Simulation summary

In experiments on unstrained TiS2 (CdI2 type, P-3m1), the band gap is 0.3 eV (single crystal). At the GFN1-xTB (tight binding) level, cubic titanium disulphide (+2.25% [110]/[001] shear strain) shows a calculated E_gap of 0.2 eV.

According to SG4, Zn2SnS4 (#121) has an average electron effective mass of 0.23 mₑ.

According to PET-OMat-S+D3(BJ) (machine-learned potential), Ga5P2As3 (#44) has a heat of formation of -0.3 eV/atom.

According to r2SCAN meta-GGA, LiBeP (R-3m) has an average electron effective mass of 0.32 mₑ.

At the PBEsol+DMFT level, Y2CoRu3P4 (#21) (ε_biax = +2% in the (001) plane, all other strains zero) shows a largest local d moment surviving at long times in the paramagnet of 0.396 Bohr magnetons, a maximum equal-time d-shell moment of 1.451 Bohr magnetons and a mass enhancement m*/m of 1.392.

At the rMS-RPBEl level, Ti2ZrC3 (Immm) shows a density of states within about 0.2 eV of the Fermi energy of 0.143 states/eV per atom.

According to MACE-MPA-0 (machine-learned potential), Ti2AuC (#166) has a K0 of 140 GPa.

At the LDA+SOC level, C3IN (P21/m) (at 3 GPa) shows a V/N of 16 Å³ per atom.